Simulation summary

Calculations on Cu2TlCsCl4 (I222) with BEEF-vdW yield a formation energy of -1.16 eV/atom. Calculations on TeSe2 (C2/m) with r2SCAN+D3(BJ) yield a lowest optical phonon at the zone centre (negative if imaginary) of -80.97 cm⁻¹. Calculations on ordered SrTe0.75S0.25 (Pm-3m) with DFT (PBEsol) yield a hole mass (harmonic mean over directions) of 0.342 m_e, a shear modulus (Hill average) of 23.82 GPa, a Young's modulus (Hill average) of 59.21 GPa, a highest zone-centre vibration of the computed cell of 148.2 cm⁻¹, an energy of mixing from SrS and SrTe in the Fm-3m structure of 68.96 meV/atom and a Poisson's ratio (Hill average) of 0.243. Experimentally, unstrained Y2O3 (Ia-3) has a static permittivity of 15 (approximate value). With r2SCAN+D3(BJ), we obtain for A-type Y2O3 (P-3m1) (+5.4% shear strain between [0001] and [11-20]) a static dielectric constant of 18.2.